First-principles data

r2SCAN gives Si segregated at the Σ3 (112)[1$\bar{1}$0] symmetric tilt grain boundary in fcc Ir (Ir substitutional site, 3.7 Å off the boundary plane, 1 solute/0.72 nm²) (remark: this method missed its lab check) a segregation energy from a substitutional site in bulk Ir (negative if bound) of -0.12 eV.